Calculated properties

At the rev-vdW-DF2 level, a (010) slab of MgNiIn in Pnma (4.3 Å thick film) (remark: doubtful: it includes the strain energy of another functional's geometry) shows an E_surf of 0.95 J/m2.

According to r2SCAN, a (0001) slab of C40 CrSi2 in P6222 (10.5 Å thick film) has an E_surf of 2.00 J/m2.

According to r2SCAN, a (100) slab of Fe2Zr2CSi2 in C2/m (11.9 Å thick film) (remark: doubtful: it includes the strain energy of another functional's geometry) has an E_surf of 2.48 J/m2.

At the PET-MAD-S 1.6 (machine-learned potential) level, a (010) slab of La3Al3Si in Imm2 (6.6 Å thick film) shows an E_surf of 1.19 J/m2.

At the WC level, a (11-20) slab of KAuCl2 in P63/mmc (5.0 Å thick film) (remark: doubtful: it includes the strain energy of another functional's geometry) shows an E_surf of 0.12 J/m2.

According to PBEsol, a (10-11) slab of Mo6Cr7 in R-3m (4.1 Å thick film) (remark: doubtful) has an E_surf of 3.46 J/m2.

At the MACE-MPA-0 (machine-learned potential) level, a (110) slab of La3Ag4Sn2Ge2 in C2/m (12.9 Å thick film) shows an E_surf of 0.88 J/m2.

According to MACE-MPA-0 (machine-learned potential), a (100) slab of YScAg4 in Cmmm (7.6 Å thick film) has an E_surf of 0.92 J/m2.

According to SG4, a (100) slab of HfAg3 in P4/nmm (8.0 Å thick film) (remark: doubtful: it includes the strain energy of another functional's geometry) has an E_surf of 1.55 J/m2.

At the LDA level, a (100) slab of In3NP2 in Imm2 (7.9 Å thick film) (remark: doubtful: it includes the strain energy of another functional's geometry) shows an E_surf of 0.82 J/m2.

According to HSE06, the (11-20) surface of In2Ga2BAs5 in R3m (4.0 Å film) (remark: doubtful: it includes the strain energy of another functional's geometry) has an E_surf of 0.31 J/m2.

At the TM level, a (001) slab of CoS2Cl2 in C2/m (7.0 Å thick film) (remark: doubtful: it includes the strain energy of another functional's geometry) shows an E_surf of 0.45 J/m2.

According to PBEsol, a (11-20) slab of FrLuS2 in R-3m (4.0 Å thick film) has an E_surf of 0.36 J/m2.

According to PBEsol, a (0001) slab of Ag8Cu in P-31m (6.9 Å thick film) has an E_surf of 1.00 J/m2.

At the PET-MAD-S 1.6 (machine-learned potential) level, the (110) surface of Hf5Se4 in I4/m (21.9 Å film) shows an E_surf of 0.71 J/m2.

According to PET-OMat-S (machine-learned potential), a (10-11) slab of CoNi in P-3m1 (8.2 Å thick film) has an E_surf of 2.62 J/m2.

At the r2SCAN level, the (11-20) surface of Ca2Au2PSb in P3m1 (4.4 Å film) (remark: doubtful: it includes the strain energy of another functional's geometry) shows an E_surf of 0.73 J/m2.

According to HSE06, the (101) surface of FeRh3Al2 in P4/mmm (5.6 Å film) (remark: doubtful: it includes the strain energy of another functional's geometry) has an E_surf of 2.50 J/m2.

According to MS-B86bl, a (100) slab of Ti2Ni2Al in P4/mbm (6.7 Å thick film) (remark: doubtful: it includes the strain energy of another functional's geometry) has an E_surf of 2.43 J/m2.

According to r2SCAN, a (110) slab of double perovskite Ba2YMoO6 (8.8 Å thick film) has an E_surf of 1.34 J/m2.

At the r²SCAN+SOC level, a (10-10) slab of ThPtIn in P-62m (19.5 Å thick film) (remark: doubtful: it includes the strain energy of another functional's geometry) shows an E_surf of 1.52 J/m2.

According to MACE-MPA-0 (machine-learned potential), a (100) slab of NaO2Cl in C2/c (8.7 Å thick film) has an E_surf of 0.26 J/m2.

According to PET-OMAD-S (machine-learned potential), a (110) slab of CaIrB in C2/m (10.9 Å thick film) has an E_surf of 1.24 J/m2.

According to PBEsol, a (001) slab of Pd4Au3Sn2 in C2/m (8.4 Å thick film) has an E_surf of 1.41 J/m2.